First-principles data

| crystal | symmetry | case | theory | remark | result |
|---|---|---|---|---|---|
| Ta6Mo5Co | Immm | (001) surface, 6.7 Å film | r2SCAN | - | magnetic moment 0.14 μB/atom |
| RuCo₂PtAl₄ | R-3m | neutral Co vacancy defect (Vac_{Co}), supercell size: 32 atoms | r2SCAN | - | density of states within about 0.4 eV of the Fermi level 0.343 states/eV per atom |
| ZrBi | P2₁3 | neutral Bi vacancy defect (Vac_{Bi}), 32-atom supercell, Zr-rich conditions | BEEF-vdW | doubtful: it includes the strain energy of another functional's geometry | formation energy 1.96 eV |
| ZrTi₄Pt | Cmmm | - | r2SCAN | - | mean distance from Zr to its 14 nearest neighbours 3.064 Å |
| Nb₃TiC₂Sn₂ | P3m1 | neutral Ti-on-Nb antisite (Ti_{Nb}) (site 3 of 3), supercell size: 32 atoms, reference: pure elements | PBEsol | - | formation energy -0.52 eV |
| TaMo₃Se₆Te₂ | P-6m2 | - | r²SCAN+rVV10 | - | lattice constant a 3.359 Å; lattice constant c 27.03 Å |
| GaB₄As₄Sb | I-4 | - | PET-OMAD-S (machine-learned potential) | - | shear modulus (Hill average) 80.73 GPa; Young's modulus (Hill average) 194.8 GPa; elastic constant C11 204.6 GPa; elastic constant C12 55.29 GPa; elastic constant C13 70.60 GPa; elastic constant C33 194.2 GPa |
| ordered In₀.₈₇₅Ga₀.₁₂₅As₀.₁₂₅Sb₀.₈₇₅ | Cm | S dopant on a Sb site (S_{Sb}) (site 1 of 7), 1-in-21 replacement | r2SCAN | - | lattice constant a 7.896 Å; lattice constant b 4.556 Å; lattice constant c 29.79 Å; mean distance from the doped site to its 4 nearest neighbours 2.692 Å; change in volume per atom -0.706 % |